DFT results

Within HSE06 (relaxed in HSE06), low-density amorphous InGaZnO₄ (mass density 5.24 g/cm³) containing an H_i defect (168-atom sample no. 3, Fermi level at the conduction band minimum, against ½H2) (remark: a learned potential made the glass; the activation energy is too high, to judge by measurements) is found to have an E_f + Em (lowest formation energy, long-range migration barrier), q = +1 of 0.06 eV.
interstitial H in amorphous In-Ga-Zn-O with an In:Ga:Zn atomic ratio of 5:1:6 (162-atom sample no. 6, Fermi level at the conduction band minimum, against ½H2) was studied in HSE06 hybrid DFT (remark: a learned potential made the glass; the activation energy is too high, to judge by measurements), where its E_f + Em (lowest formation energy, long-range migration barrier), q = +1 equals -0.04 eV.